Q: What does HSE06 hybrid DFT give for the (11-20) surface of RbScS2 (space group R-3m) (9.5 Å film)?
A: The conduction band minimum below the vacuum level is 1.99 eV.

Task: estimate the TASK result for a (001) slab of NaGaAs (space group C2/m) (7.1 Å thick).
Answer: conduction band minimum below the vacuum level 1.21 eV

Task: estimate the GGA-PBEsol result for a neutral missing P atom in a sheet of ZrP2O6F2 (calculated in a cell of 33 atoms).
Answer: conduction band minimum below the vacuum level 6.10 eV

Q: What does r2SCAN meta-GGA give for a neutral W-on-Mo antisite (site 1 of 2) in a sheet of W3Mo2S10 (30-atom cell)?
A: The conduction band minimum below the vacuum level is 4.17 eV.

Task: estimate the vdW-DF2 result for a (001) slab of SrV2O6 (space group C2/c) (11.2 Å thick).
Answer: conduction band minimum below the vacuum level 4.31 eV

Task: estimate the PBEsol+U result for a (001) slab of CuBiO3 (space group P21/c) (8.4 Å thick).
Answer: conduction band minimum below the vacuum level 4.94 eV

Task: estimate the r²SCAN+rVV10 result for a (100) slab of Mg2SnSiP4 (space group I-4) (5.8 Å thick).
Answer: conduction band minimum below the vacuum level 3.89 eV

Q: What does HSE06 hybrid DFT give for the (110) surface of RuNbO4 (space group I41md) (4.8 Å film)?
A: The conduction band minimum below the vacuum level is 5.69 eV.

Task: estimate the HSE06 hybrid DFT result for a (100) slab of tetragonal AgTaO3 (11.0 Å thick).
Answer: conduction band minimum below the vacuum level 3.28 eV

Q: What does rVV10 give for a sheet of Bi2Sb2S3Te3 (space group Pm) (2 layers)?
A: The conduction band minimum below the vacuum level is 4.94 eV.

Q: What does r2SCAN meta-GGA give for the (010) surface of Hg3Zn2SeTe4 (space group Imm2) (8.9 Å film)?
A: The conduction band minimum below the vacuum level is 4.12 eV.

Task: estimate the HSE06 hybrid DFT result for S incorporated on the Br sublattice in a sheet of LaBrI2 (site fraction 1/8).
Answer: conduction band minimum below the vacuum level 5.50 eV

Task: estimate the N12-SX result for a (001) slab of IrSbTe (space group P213) (6.4 Å thick).
Answer: conduction band minimum below the vacuum level 4.03 eV

Q: What does GGA-PBEsol give for the (001) surface of FrCdI3 (space group C2/m) (12.2 Å film)?
A: The conduction band minimum below the vacuum level is 2.90 eV.

Q: What does r²SCAN+D3(BJ)-ATM give for a 2D form of MoSSe?
A: The conduction band minimum below the vacuum level is 4.22 eV.

Q: What does r2SCAN meta-GGA give for a (110) slab of post-perovskite MgGeO3 (space group Cmcm) (8.1 Å thick)?
A: The conduction band minimum below the vacuum level is 3.78 eV.

Q: What does HSE06 hybrid DFT give for a (100) slab of PdCrO4 (space group I41md) (9.5 Å thick) (remark: doubtful)?
A: The conduction band minimum below the vacuum level is 6.30 eV.

Task: estimate the GGA-PBEsol result for a (100) slab of CsAgBr2 (space group P4/nmm) (10.4 Å thick).
Answer: conduction band minimum below the vacuum level 3.24 eV

Task: estimate the GGA-PBEsol result for a (001) slab of orthorhombic CsMnO4 (space group Pnma) (7.9 Å thick).
Answer: conduction band minimum below the vacuum level 5.01 eV

Task: estimate the DFT-LDA result for a (11-20) slab of ZnGeN2 (space group R3m) (4.8 Å thick).
Answer: conduction band minimum below the vacuum level 5.32 eV

Task: estimate the WC result for a 2D form of Pt2S3Se (space group Cm) (2 ML) (remark: doubtful).
Answer: conduction band minimum below the vacuum level 5.07 eV

Q: What does DFT-LDA give for a 2D form of GaSF (space group R3m) (1L) (remark: doubtful)?
A: The conduction band minimum below the vacuum level is 3.89 eV.

Q: What does mBEEF give for a (101) slab of Rb2VCl4Br2 (space group I4/mmm) (11.5 Å thick)?
A: The conduction band minimum below the vacuum level is 5.75 eV.

Q: What does r2SCAN meta-GGA give for the (11-20) surface of Ba4N2HBr (space group R-3m) (8.0 Å film)?
A: The conduction band minimum below the vacuum level is 0.99 eV.

Q: What does r2SCAN meta-GGA give for a (010) slab of Cs2BaI4 (space group C2/m) (7.6 Å thick)?
A: The conduction band minimum below the vacuum level is 1.96 eV.

Task: estimate the TASK result for a 2D form of Ga2SeS (space group Cm) (1L) (remark: doubtful).
Answer: conduction band minimum below the vacuum level 2.89 eV

Task: estimate the r2SCAN meta-GGA result for a (001) slab of Rb2MoO2S2 (space group C2/c) (12.7 Å thick).
Answer: conduction band minimum below the vacuum level 3.32 eV

Q: What does GGA-PBEsol give for a (100) slab of orthorhombic AgAlO2 (8.0 Å thick)?
A: The conduction band minimum below the vacuum level is 4.64 eV.

Task: estimate the r2SCAN meta-GGA result for a (11-20) slab of SrCu2Se2 (space group P-3m1) (8.2 Å thick).
Answer: conduction band minimum below the vacuum level 2.48 eV

Q: What does DFT-LDA give for the (11-20) surface of LaTlSeTe (space group R3m) (4.5 Å film)?
A: The conduction band minimum below the vacuum level is 3.16 eV.

Task: estimate the HISS result for the (010) surface of MgBeSe2 (space group Cm) (3.8 Å film).
Answer: conduction band minimum below the vacuum level 2.55 eV

Q: What does GAM give for a (11-20) slab of Zn5SSe3Te (space group R3m) (4.0 Å thick)?
A: The conduction band minimum below the vacuum level is 3.23 eV.